First-principles data

Formula, Symmetry, System, Method, Remark, Result
o-Fe3B, -, -, r²SCAN, -, density of states within about 0.4 eV of the Fermi level 0.476 states/eV per atom; spin polarisation near the Fermi level -40.79 %; largest spin moment on one atom 2.689 μB
CrCo8, I4/mmm, "Ni substituting for Co (NiCo) (next to 11 Co and 1 Cr), 1 out of 24", r²SCAN, "doubtful: the cells may be in different spin or electronic states, so their differences needn't come from the stated change", density of states within about 0.4 eV of the Fermi level 0.955 states/eV per atom; spin polarisation near the Fermi level -53.84 %; net spin moment of the cell 37.18 μB; largest spin moment on one atom 2.972 μB
AgIn5(110) slab, P4/mmm, 9.2 Å thick layer, HISS, -, work function 4.09 eV
LaAgOSe, P4/nmm, -, PBEsol, -, volume 19.2 Å³/atom
Ti2FeAl3, P63/mmc, "neutral Al vacancy defect (VAl), 36 atoms per supercell", r²SCAN, doubtful, mean outward shift of the defect site's first shell of neighbours -0.038 Å; largest shift of a host atom 0.204 Å
Ni5Ge, Cmme, -, PBEsol, -, density of states within about 0.4 eV of the Fermi level 1.366 states/eV per atom; spin polarisation near the Fermi level -12.99 %; shear modulus (Hill average) 77.58 GPa; Young's modulus (Hill average) 208.5 GPa; largest spin moment on one atom 0.199 μB; Poisson's ratio (Hill average) 0.344
CaMgAuIn, Cmc21, "(010) surface, 15.6 Å film", PBEsol, -, density of states within about 0.2 eV of the Fermi level 0.462 states/eV per atom
Al2S3, I41md, "neutral Al vacancy defect (VAl), 40-atom supercell, S-rich conditions", r²SCAN+D3(BJ)-ATM, -, formation energy 1.96 eV